## Si-terminated fluorite NiSi2(111) with one adsorbed N atom per cell, cut with its top layer 0.78 Å above the next (Ni) layer, 151 Å² surface cell
r2SCAN results
mean Ni–N bond distance across the interface between added atoms and substrate: 2.07 angstrom
mean Si–N bond distance across the interface between added atoms and substrate: 1.76 angstrom

## atomic nitrogen on the silicon-terminated (001) facet of NiSi in the MnP structure (one adatom per cell), as-cut spacing of 0.59 Å from the top layer to the (Ni) layer below, A = 103 Å² per surface cell
r2SCAN results
remark: the bare face reconstructs in this cell
mean Ni–N bond distance across the interface between added atoms and substrate: 2.04 angstrom
mean Si–N bond distance across the interface between added atoms and substrate: 1.71 angstrom